Simulation summary

When monoclinic Al:ZrO2 (space group P21/c) with 12.5% Al on the cation sublattice, 3.12% compensating vacancies on the O sublattice and sequential dopant filling of adjacent cation layers perpendicular to the polar phase's c axis (stress-free, Zr28Al4O62 cell) is calculated with HSE06 on r2SCAN+rVV10 geometries (remark: not checked against measurements; the monoclinic phase is strongly distorted), the computed energy band gap (counting any defect levels) is 5.4 eV.

We ran HSE06 on r2SCAN+rVV10 geometries on polar orthorhombic (Pca21) ZrO2 with La on 6.25% of the cation sites and compensating vacancies on 1.56% of the O sites ((111) film at +1% biaxial strain, one quasi-random Zr30La2O63 cell, lowest unconstrained path found for polarization reversal in 32 formula units) and found that its computed energy band gap (at the transition state) is 4.9 eV.

When rocksalt SrO with 2 Sr replaced by Be in a supercell of 16 formula units (one quasi-random cell, stress-free, space group P-1) is calculated with HSE06 on r2SCAN+rVV10 geometries (remark: not checked against measurements), the computed energy band gap is 5.1 eV.

We ran HSE06 on r2SCAN+rVV10 geometries on wurtzite ZnS with Ca on 41.7% of the cation sites (stress-free, one quasi-random Zn28Ca20S48 cell) (remark: this method missed its lab check) and found that its computed energy band gap (counting any defect levels) is 3.3 eV.

When rocksalt-structured AlN with substitutional Nd at a cation fraction of 4.17% (stress-free, one quasi-random Al46Nd2N48 cell) is calculated with HSE06 on r2SCAN+rVV10 geometries (remark: this method missed its lab check; 4f levels left out), the computed energy band gap (counting any defect levels) is 5.0 eV.

We ran GGA-PBEsol on cubic zinc-blende GaN with 8.33% of the cations substituted by Be and 8.33% by Sn (stress-free, one quasi-random Ga40Be4Sn4N48 cell) (remark: the same calculation in HSE06 missed its lab check) and found that its computed energy band gap (counting any defect levels) is 1.4 eV.

When sulfur-substituted ZnO in the wurtzite structure at an anion-site concentration of 2.08% (stress-free, Zn48O47S cell, uniform polarization reversal through the layered hexagonal structure) is calculated with HSE06 on r2SCAN+rVV10 geometries, the computed energy band gap (at the transition state) is 2.4 eV.